DFT results

(100)-oriented Cu₂Zn₃ surface (space group Fdd2), 8.7 Å thick by hybrid DFT (HSE06) -> density of states within about 0.2 eV of the Fermi energy 0.259 states/eV per atom
(112̄0)-oriented Mg₄PtPdGe₂ surface (space group P6̄m2), 6.6 Å thick by hybrid DFT (HSE06) -> density of states within about 0.2 eV of the Fermi energy 0.375 states/eV per atom
(110)-oriented RuFeRhGa surface (space group F4̄3m), 4.2 Å thick by DFT (PBEsol) -> density of states within about 0.2 eV of the Fermi energy 1.227 states/eV per atom, spin polarisation in the vicinity of the Fermi level 18.05 %, maximum local spin moment 2.842 μ_B
(112̄0)-oriented Sc₂PBi surface (space group R3̄m), 7.6 Å thick by BEEF-vdW -> density of states within about 0.2 eV of the Fermi energy 0.345 states/eV per atom
PdFeOTe (space group P4/nmm) by DFT (r2SCAN) (remark: doubtful: it relaxed to a cell whose proportions differ from the given one's by over 8%) -> density of states within about 0.2 eV of the Fermi energy 0.431 states/eV per atom, spin polarisation in the vicinity of the Fermi level -22.60 %, maximum local spin moment 3.718 μ_B
(110)-oriented MgYPd₂ surface (space group P4/mmm), 4.8 Å thick by r²SCAN+D3(BJ) -> density of states within about 0.2 eV of the Fermi energy 0.547 states/eV per atom
ScMnRuSi2 (space group I-4m2) by DFT (PBEsol) -> density of states within about 0.2 eV of the Fermi energy 0.410 states/eV per atom, spin polarisation in the vicinity of the Fermi level 13.17 %, Hill-averaged shear modulus G_H 70.50 GPa, Hill Young's modulus E_H 184.8 GPa, elastic stiffness coefficient c11 229.8 GPa, elastic stiffness coefficient c12 127.7 GPa
(101̄0)-oriented FePt₂ surface (space group P6̄2m), 6.4 Å thick by r²SCAN+rVV10 -> density of states within about 0.2 eV of the Fermi energy 0.728 states/eV per atom, spin polarisation in the vicinity of the Fermi level -55.27 %, maximum local spin moment 3.479 μ_B
(100)-oriented Ag₅Cu₃ surface (space group I4mm), 7.9 Å thick by DFT (r2SCAN) (remark: doubtful) -> density of states within about 0.2 eV of the Fermi energy 0.353 states/eV per atom
(100)-oriented SrAg₂GeSi surface (space group I4mm), 4.4 Å thick by HISS -> density of states within about 0.2 eV of the Fermi energy 0.468 states/eV per atom
(100)-oriented ZrPS surface (space group P4/nmm), 5.3 Å thick by DFT (r2SCAN) -> density of states within about 0.2 eV of the Fermi energy 0.329 states/eV per atom
ZrIrAs (space group Imm2) by OFR2 -> density of states within about 0.2 eV of the Fermi energy 0.375 states/eV per atom